formula  symmetry  system  functional  remark  result
Au2Mg2Ca  P2/m  substitutional Ni on the Au site (Ni_Au), 1-in-12 replacement  r²SCAN+rVV10  -  substitution energy E_sub 1.39 eV
AlNiS2 (110) surface  I-42d  3.7 Å thick film  HSE  -  IP 6.30 eV
Hg3Mg2CaO6  C2/m  -  TASK  -  CBM effective mass 0.58 m₀
AlAgSTe  Cc  -  GGA-PBEsol  -  formation energy per atom -0.50 eV atom⁻¹
Sc2SbTe  R-3m  substitutional Mo on the Sc site (Mo_Sc), 1-in-14 replacement  optB86b-vdW  doubtful: it includes the strain energy of another functional's geometry  substitution energy E_sub 3.85 eV
SnZr4Se10  C2/m  -  HSE06+D3  -  volume 26.2 Å³ per atom
CuCaAs  P-6m2  -  GGA-PBEsol  -  calculated VBM–CBM gap 0.00 eV
CoRuSc2 (110) surface  Fm-3m  6.6 Å thick film  r²SCAN  -  DOS within ~0.2 eV of EF 1.136 states/eV per atom
Ni3Pd (010) surface  C2/m  3.9 Å thick film  LDA  doubtful: it includes the strain energy of another functional's geometry  surface energy σ 2.92 J m⁻²
Sb2SSeTe  Cm  freestanding sheet, 2 ML  SCAN+rVV10  doubtful  IP 5.55 eV
Si6CGe5  P1  -  GFN1-xTB (tight binding)  -  calculated energy separation between the highest filled and lowest empty states 0.028 eV
Sc2Ge2Te5 (010) surface  Cm  11.7 Å thick film  HSE  -  electron affinity 3.58 eV
Ce2Si7 (110) surface  Cmmm  22.8 Å thick film  GGA-PBEsol  doubtful: the average over energy may be far from the value at the Fermi level itself, and can even change the other way  DOS within ~0.2 eV of EF 0.893 states/eV per atom
RhGeTe (100) surface  Pbca  9.5 Å thick film  LDA  doubtful: it includes the strain energy of another functional's geometry  surface energy σ 1.29 J m⁻²
Bi2Sr3BaS  I4mm  -  r²SCAN+SOC  doubtful: the cell and its end members may not have kept one structure  energy of mixing ΔE_mix (reference states: Sr4Bi2S and Ba4Bi2S, both in space group I4/mmm) -39.37 meV/atom
Cr2EuAs2  Immm  substitutional Fe on the Cr site (Fe_Cr), 1-in-16 replacement  r²SCAN  -  substitution energy E_sub 0.28 eV
Na2SiTeO6  R3  Cl substituting for O (4-fold site), 1 in 24  HSE  doubtful: the result may have an error that comes from the set-up or the analysis  average distance from the dopant site to its 2 nearest neighbors 2.496 angstrom
La4Ba3O9  R3  substitutional Y on the La site (Y_La) (site 4 of 4), 1-in-8 replacement  r²SCAN  -  substitution energy E_sub -0.92 eV
CdMg2Se3 (010) surface  Cc  6.3 Å thick film  r²SCAN  -  surface energy σ 0.49 J m⁻²
Hg3Zn3Cd2S6Se2  P1  -  MACE-MPA-0 (machine-learned potential)  -  bulk elastic modulus 52 GPa
InHS  P-1  substitutional As on the S site (As_S), 1-in-8 replacement  HSE06+D3(BJ)  -  calculated largest gap near EF 1.103 eV; calculated energy separation between the highest filled and lowest empty states 0.635 eV; total spin magnetic moment of the cell 1 μ_B; highest spin moment of any atom 0.341 μ_B
UMoB4  Cmmm  -  r²SCAN  -  DOS within ~0.4 eV of EF 0.519 states/eV per atom; spin polarization around the Fermi energy 23.20 %; highest spin moment of any atom 1.519 μ_B
AlBN2  P3m1  -  vdW-DF3-opt2  -  volume 8.3 Å³ per atom
In5Ga2P3As4  Cm  -  r²SCAN  -  calculated largest gap near EF 0.291 eV; calculated energy separation between the highest filled and lowest empty states 0.291 eV